r²SCAN gives a Ga atom (neighbours O at 1.82, 1.82 and 1.91 Å; H at 1.54 Å; nearest metal In at 3.01 Å; 1.54 Å from the defect) at interstitial H (charge -1; as H on metal; nearest metals Ga at 1.5 Å, Ga at 2.5 Å, In at 2.6 Å, In at 3.0 Å and In at 3.1 Å) in In-Ga-Zn oxide (amorphous, 2:2:1 metal atomic ratio) (remark: such values missed their lab check; a learned potential made the glass; usually not the lowest form at this charge; includes a lasting rearrangement of the glass) a ⁷¹Ga quadrupolar coupling constant C_Q of 26.8 MHz and a quadrupole asymmetry parameter η of 0.78.